Calculated properties

CaPt₂Si₂ in P4/nmm by DFT-r2SCAN → magnetic moment 0.00 μ_B/atom
Ba₂CeMnO₅ in P2₁/c by r²SCAN+U → B0 81 GPa
Li₂BaSe₂ in I4/mmm by DFT-r2SCAN → B0 40 GPa
(011̄2)-oriented Mn₃Ge₂ surface in R3̄m by DFT-r2SCAN → surface energy 1.17 J m⁻²
RbLiZn3O4 in Cm by AFQMC on the volume (with the RPA's size correction) → AFQMC bulk modulus 81.5 GPa, AFQMC equilibrium volume 12.64 Å³/atom, auxiliary-field quantum Monte Carlo correction to the volume 0.2 %
(213̄0)-oriented wurtzite cadmium(II) sulfide surface by DFT-r2SCAN → surface energy 0.44 J m⁻²
Heusler LuCu2In in Fm-3m by r²SCAN+rVV10 → density ρ 10.23 g/cm3, energy above the convex hull of competing phases 39 meV atom⁻¹, E_coh 4.22 eV per atom, total DOS at the Fermi energy 0.32 per eV per atom
GeI2Br2 in C2/c by r²SCAN+rVV10 → heat of formation -0.48 eV per atom